rVV10 run on Ge₃SSe₅ (P3m1), in the unit cell of Sn₃SSe₅ finished: D(E) averaged from about 0.2 eV below to about 0.2 eV above EF = 0.537 states/eV per atom
HSE06 run on TaTi3C4 (Pm-3m) finished: D(E) averaged from about 0.2 eV below to about 0.2 eV above EF = 0.153 states/eV per atom
r2SCAN+SOC run on AuTi₂C (R3m) finished: D(E) averaged from about 0.2 eV below to about 0.2 eV above EF = 0.980 states/eV per atom, ⟨vF⟩ = 1.740 10⁵ m/s
HSE06 run on Co₈N (Fm3̄m), sheared by +4.5% between the [001] and [110] axes (remark: doubtful: the cells may be in different spin or electronic states, so their differences needn't come from the stated change) finished: D(E) averaged from about 0.2 eV below to about 0.2 eV above EF = 0.159 states/eV per atom, spin polarization around the Fermi energy = 36.01 %, maximum spin magnetic moment on a single atom = 2.147 μB, E_strain = -52.50 meV atom⁻¹, tangential stress = 5.438 GPa
PBEsol run on Mn₂ZrAs₂ (I4/mmm) finished: D(E) averaged from about 0.2 eV below to about 0.2 eV above EF = 0.676 states/eV per atom, spin polarization around the Fermi energy = -20.01 %, GH = 21.28 GPa, E_Hill = 60.76 GPa, stiffness matrix element C11 = 204.4 GPa, stiffness matrix element C12 = 157.3 GPa
HSEsol run on Ti2Al (P-62m) finished: D(E) averaged from about 0.2 eV below to about 0.2 eV above EF = 0.366 states/eV per atom
optB86b-vdW run on AlSc₂N (P6₃/mmc) finished: D(E) averaged from about 0.2 eV below to about 0.2 eV above EF = 0.561 states/eV per atom
PBEsol run on MnP-type nickel monosilicide (Pnma), +1% axial strain in the [100] direction finished: D(E) averaged from about 0.2 eV below to about 0.2 eV above EF = 0.244 states/eV per atom, E_strain = 0.649 meV atom⁻¹, σ_uniaxial (tensile > 0) = 1.923 GPa
mTASK run on SnCu₂BeTe₄ (I4̄2m) finished: D(E) averaged from about 0.2 eV below to about 0.2 eV above EF = 0.043 states/eV per atom
HSEsol run on SnTa₄C₂P (P6̄m2) finished: D(E) averaged from about 0.2 eV below to about 0.2 eV above EF = 0.315 states/eV per atom
PBEsol run on AlAg (P4₂/mmc) finished: D(E) averaged from about 0.2 eV below to about 0.2 eV above EF = 0.302 states/eV per atom
PBEsol run on Cu₂AuSbS₄ (I4̄2m), +1% axial strain in the [001] direction finished: D(E) averaged from about 0.2 eV below to about 0.2 eV above EF = 0.263 states/eV per atom, E_strain = 0.273 meV atom⁻¹, σ_uniaxial (tensile > 0) = 0.381 GPa
optPBE-vdW run on AlVB (Cmcm) finished: D(E) averaged from about 0.2 eV below to about 0.2 eV above EF = 0.643 states/eV per atom
HSE06 run on Ni₂PtHf (P4/mmm) finished: D(E) averaged from about 0.2 eV below to about 0.2 eV above EF = 0.199 states/eV per atom, ⟨vF⟩ = 3.488 10⁵ m/s, GH = 100.2 GPa, E_Hill = 259.5 GPa, stiffness matrix element C11 = 339.0 GPa, stiffness matrix element C12 = 156.0 GPa
HISS run on ZrTi2PtO (I4/mcm) finished: D(E) averaged from about 0.2 eV below to about 0.2 eV above EF = 0.421 states/eV per atom
BEEF-vdW run on CuPdHfSi₂ (I4̄m2) finished: D(E) averaged from about 0.2 eV below to about 0.2 eV above EF = 0.278 states/eV per atom
HISS run on MgNi (P4/mmm) finished: D(E) averaged from about 0.2 eV below to about 0.2 eV above EF = 0.229 states/eV per atom, ⟨vF⟩ = 9.861 10⁵ m/s
HSE06 run on Ag2AsS3 (Imm2), -1.5% biaxial strain in the (100) plane (remark: doubtful: it relaxed to a cell whose proportions differ from the given one's by over 8%) finished: D(E) averaged from about 0.2 eV below to about 0.2 eV above EF = 0.081 states/eV per atom, E_strain = 2.820 meV atom⁻¹, mean in-plane stress σ∥ (positive = tensile) = -1.264 GPa
r2SCAN run on SnInAg (P4₂/mmc) finished: D(E) averaged from about 0.2 eV below to about 0.2 eV above EF = 0.354 states/eV per atom, polarization-averaged intraband plasma energy = 7.382 eV, ħω_p,ab = 7.500 eV, Drude plasma frequency for light polarized along c = 7.139 eV, bulk resistivity × MFP, directional mean = 11.09 10⁻¹⁶ Ω m², resistivity–mean free path product in the basal plane = 10.80 10⁻¹⁶ Ω m²
PBEsol run on Cu₂IrFe (P4mm) (remark: not the ground state) finished: D(E) averaged from about 0.2 eV below to about 0.2 eV above EF = 0.835 states/eV per atom, ⟨vF⟩ = 2.987 10⁵ m/s, spin polarization around the Fermi energy = -15.05 %, GH = 110.7 GPa, E_Hill = 274.0 GPa, stiffness matrix element C11 = 353.3 GPa
HSE06 run on YRuGa (P-62m), on the lattice of ScRuGa finished: D(E) averaged from about 0.2 eV below to about 0.2 eV above EF = 0.437 states/eV per atom
HSE06 run on VRuSi (P63/mmc) finished: D(E) averaged from about 0.2 eV below to about 0.2 eV above EF = 0.529 states/eV per atom
r2SCAN run on Si₃C (P6₃mc) finished: D(E) averaged from about 0.2 eV below to about 0.2 eV above EF = 0.134 states/eV per atom
r2SCAN run on SnTaSe₂ (P6̄m2), -1.5% axial strain in the [11̄00] direction finished: D(E) averaged from about 0.2 eV below to about 0.2 eV above EF = 0.386 states/eV per atom, ⟨vF⟩ = 5.510 10⁵ m/s, E_strain = 1.912 meV atom⁻¹, σ_uniaxial (tensile > 0) = -1.846 GPa